DFT results

Pd3Se2 (R32) by phonons alone in PBEsol, at 300 K => mean free path of electrons at 300 K 10.3 nm
orthorhombic ThGe2 (Cmmm, no. 65) by phonons alone in PBEsol, at 300 K => mean free path of electrons at 300 K 6.9 nm
cubic BiAuLi (F-43m, no. 216) by the Boltzmann equation for a metal (on r²SCAN's electron-phonon coupling, with PBEsol's spin-orbit correction) => mean free path of electrons at 300 K 7.57 nm, phonon-limited resistivity at 300 K in r2SCAN, with any correction for spin-orbit coupling 21.57 μΩ cm, resistivity at 300 K of a square wire 8 nm wide in r2SCAN, with any correction for spin-orbit coupling 34.1 μΩ cm, Drude lifetime of the electrons at 300 K in r2SCAN, with any correction for spin-orbit coupling 9.2 fs, ratio of the highest to the lowest resistivity by direction in r2SCAN, with any correction for spin-orbit coupling 1.00, phonon-limited resistivity at 300 K along the best direction in r2SCAN, with any correction for spin-orbit coupling 21.57 μΩ cm
orthorhombic Y2LaGe4 (Immm, no. 71) by phonons alone in PBEsol, at 300 K => mean free path of electrons at 300 K 7.2 nm
tetragonal Pt6ZrTb (P4/mmm, no. 123) by phonons alone in PBEsol, at 300 K => mean free path of electrons at 300 K 27.4 nm
rhombohedral TaCaN2 (R-3m, no. 166) by phonons alone in PBEsol, at 300 K => mean free path of electrons at 300 K 3.0 nm
tetragonal Sc2BiO2 (I4/mmm, no. 139) by phonons alone in PBEsol, at 300 K => mean free path of electrons at 300 K 6.7 nm
Pd3P (Pnma) by phonons alone in PBEsol, at 300 K => mean free path of electrons at 300 K 5.1 nm
orthorhombic SnZnAg6 (Pmm2, no. 25) by phonons alone in r²SCAN, at 300 K => mean free path of electrons at 300 K 11.2 nm
tetragonal Ni4ErAs2 (P4_2/mnm, no. 136) by phonons alone in PBEsol, at 300 K => mean free path of electrons at 300 K 5.9 nm
rhombohedral Al2Zr5C3 (R-3m, no. 166) by phonons alone in PBEsol, at 300 K => mean free path of electrons at 300 K 9.2 nm
tetragonal Ga4Cu2Li (P4/mmm, no. 123) by phonons alone in PBEsol, at 300 K => mean free path of electrons at 300 K 12.9 nm
Ba3Pd4As4 (C2/m) by phonons alone in PBEsol, at 300 K => mean free path of electrons at 300 K 2.3 nm
orthorhombic GaHf4C2 (Cmcm, no. 63) by phonons alone in PBEsol, at 300 K => mean free path of electrons at 300 K 5.4 nm